Calculated properties

When an O atom (neighbours Ga at 1.83 Å (which has 4 O), Ga at 1.90 Å (5 O), Zn at 1.97 Å (4 O)) in InGaZnO4 in a low-density amorphous state at 5.53 g/cm³ (pristine, quenched model 4, 1 eV broadening, energies calibrated against the measured ZnO peak) is calculated with r2SCAN with a full core hole (remark: not checked against measurements; a learned potential made the glass), the O K-edge σ_abs at peak 1 of 2 is 1.36 Mb and the O K-edge absorption cross section at the 2nd of 2 peaks is 0.85 Mb.